Calculated properties

Compound & Space group & Case & Theory & Remark & Result \\
\hline
monoclinic HfO2 & P21/c & interstitial Co, net spin 1 μB at charge 0 and 0 μB at charge -1 & DD-r²SCAN & the host also self-traps holes; such values missed their lab check & vertical emission energy for radiative capture of a hole by the defect in charge state -1 4.90 eV \\
Ru(0001)-p(2×2)-O (θ = 1/4, hcp sites) & - & C atom (bonded to 3 C and Ru; one of 2 alike) of intact adsorbed Ru(EtCp)2, 0.99 nm⁻² coverage & PBEsol ΔSCF on r²SCAN+rVV10 geometries & its lab check passed, but had no case like this; the hole is probably overscreened in this small cell & binding energy of the C 1s photoemission line (zero at the Fermi level, calibrated using one measured line) 284.83 eV \\
reaction Al(N(CH3)2)2(iPr-amd)* → Al(N(CH3)2)(iPr-amd)* + N(CH3)2* on Al-terminated θ-CuAl2(001) & - & iPr-amd: N,N'-diisopropylacetamidinate & rev-vdW-DF2 & this method puts whole depositions too far uphill & reaction energy with each species adsorbed separately -0.14 eV \\
rutile-type TiO$_{2}$–GeO$_{2}$ superlattice with (001) interfaces & - & 1 and 3 cation planes in turn, stress-free, space group Cmmm, the ideal rutile cell's axes a ≤ b, single domain at 0 K and fixed strain & DFT (PBEsol) & the same calculation in r2SCAN+rVV10 missed its lab check; undoped rutile TiO2 comes out much too soft & lowest principal static k-value 19.4; intermediate principal static relative permittivity 24.2; largest principal static dielectric constant 33.9 \\
gaseous SOBr2 & - & name: thionyl bromide & ωB97M-V//ωB97X-D3(BJ) & not checked against measurements & vertical IP 10.48 eV; first adiabatic ionization energy 10.23 eV; electron affinity at the fixed neutral geometry 1.11 eV; adiabatic electron affinity (EA_a) 2.67 eV \\
(3-aminopropyl)triethoxysilane adsorbed on Si(100)-(2×1), with one Cl on each dimer atom & - & non-dissociative adsorption, θ = 0.42 nm⁻² & r²SCAN+rVV10 & - & net atoms-in-molecules (Bader) charge on the adsorbate 0.05 e; shift in the local vacuum level above the surface upon adsorption -0.82 eV \\
CaF$_{2}$ & Fm-3m, no. 225 & vanadium on the calcium site & r2SCAN meta-GGA & - & Bader charge of the V atom in charge state +3 2.63 e; Bader charge of the V atom in charge state +2 2.44 e; Bader charge of the V atom in charge state +1 2.14 e; Bader charge of the V atom in charge state 0 1.64 e; Bader charge of the V atom in charge state -1 0.99 e; Bader charge of the V atom in charge state -3 -0.13 e \\
HNEt2 adsorbed on hydroxylated anatase TiO2(001), with 4.7 terminal OH per nm² & - & coverage 0.78 per nm², intact & r²SCAN+rVV10 & the real surface's reconstruction is left out; at best metastable, as a reacted form is lower in r2SCAN+rVV10 & E$_{def}$(surface) 0.58 eV; ΔE$_{def}$ of the adsorbate 0.16 eV; interaction energy between the deformed adsorbate and the deformed surface -1.91 eV; E$_{ads}$,nl (nonlocal dispersion part of the adsorption energy) -0.45 eV \\
amorphous Al$_{2}$O$_{3}$ surface at a coverage of 7.2 OH per nm² & - & surface O atom (bonded to 3 Al; accepting an H bond from O; 2.9 Å below the adsorbate-free surface's top heavy atom) beside intact adsorbed SiCl2, 0.90 nm⁻² coverage & r²SCAN+rVV10 & one small patch, and a learned potential made the glass; the surface is metastable, as it has a lower form; at best metastable, as a reacted form is lower; a bond of the surface opens & shortest O-Al bond distance 1.78 Å; longest O–Al bond length 1.91 Å; accepted H-bond length (H···acceptor, O donor) 1.74 Å \\
surface reaction BN(ads) → B(ads) + N(ads) on Mo(321) & - & - & harmonic transition-state theory on r²SCAN+rVV10//rev-vdW-DF2 & the same calculation in rev-vdW-DF2 missed its lab check on barriers & log10 of the forward rate constant in s⁻¹ at 200 °C -3.7; log10 of the forward rate constant in s⁻¹ at 300 °C -0.7; log10 of the forward rate constant in s⁻¹ at 400 °C 1.4; log10 of the reverse rate coefficient in s⁻¹ per surface site at 300 °C, for unit coverages of the reacting species 4.5 \\
amorphous Ga-Zn oxide (Ga:Zn = 1:5) & - & O atom (neighbours Zn at 1.83 Å (which has 3 O), Zn at 1.93 Å (4 O), Zn at 1.94 Å (4 O); 3.13 Å from the defect) at an O vacancy (charge +1; the missing O was bonded to 1 Ga and 3 Zn; nearest metals Ga at 1.7 Å, Zn at 1.9 Å, Zn at 2.5 Å, Zn at 2.7 Å and Ga at 3.2 Å) & HSE06 on r²SCAN geometries & a learned potential made the glass; this form is never the stable one in HSE06 & atomic s spin population ρ$_{s}$ in the PAW sphere 0.006 electrons; p contribution to the atom's net spin in its projector augmented-wave (PAW) sphere 0.070 electrons \\
a-InGaZnO$_{4}$ model prepared by cooling at 270 K/ps & - & Ga atom (neighbours O at 1.84, 1.87 and 1.87 Å; nearest metal Zn at 3.16 Å; 1.81 Å from the defect) with the most spin in its sphere at an O vacancy (charge +1; the missing O was bonded to 1 In, 1 Ga and 2 Zn; nearest metals Ga at 1.8 Å, In at 2.1 Å, Zn at 2.3 Å, Zn at 2.5 Å and In at 3.6 Å) & r2SCAN meta-GGA & a learned potential made the glass; this form is never the stable one in HSE06 & atomic s spin population ρ$_{s}$ in the PAW sphere 0.074 electrons; p contribution to the atom's net spin in its projector augmented-wave (PAW) sphere 0.078 electrons; d-projected spin population within the atomic PAW sphere 0.011 electrons \\
gas-phase reaction Mo(MeCp)(CO)(NO) + Si(NH2)4 → MoH(NHSi(NH2)3)(MeCp)(CO)(NO) & - & second reactant: a molecular model of an amino group; surface modeled: silicon nitride & transition-state theory with Eckart tunneling on ωB97M-V//ωB97X-D3(BJ) & not checked against measurements; the pair may be trapped as a complex & log₁₀ reaction probability per collision (100 °C, high-pressure limit) -5.7; log₁₀ reaction probability per collision (200 °C, high-pressure limit) -5.8; log₁₀ reaction probability per collision (300 °C, high-pressure limit) -5.8; log₁₀ reaction probability per collision (400 °C, high-pressure limit) -5.8 \\
layered hexagonal Al$_{0.75}$Sc$_{0.25}$N (layers constrained to be planar) doped with 12.5% Mg on the cation sublattice and charge-compensated by 4.17% vacancies on the N sublattice & - & zero external stress, random alloy modelled by one Al$_{30}$Sc$_{12}$Mg$_{6}$N$_{46}$ SQS & r²SCAN+rVV10 & - & cell volume divided by the number of cation sites 21.81 Å³; c-to-a ratio 1.245 \\
gaseous SbOBr2 & - & name: dibromooxoantimony & B2GP-PLYP-D3(BJ)//ωB97X-D3(BJ) & not checked against measurements; not a one-electron transition, so may not be a spectrum's first strong band & vertical IP 10.13 eV \\
bare Cu(111) & - & reaction Hf(NMe2)4 → C8H23HfN4* + H* (by C-H scission; Hf(NMe2)4 = tetrakis(dimethylamido)hafnium) at a full inhibitor layer of pyrrole (bound by pyrrole → C4H4N* + ½ H2; 4.0 per nm²), less one molecule per cell,, 1.48 nm² cell & optB88-vdW//r²SCAN+rVV10 & not checked against measurements & energy of the transition state with respect to the separated reactants -0.50 eV; reaction barrier from the adsorbed state 0.86 eV; reaction energy from the separated reactants to the adsorbed products -0.86 eV \\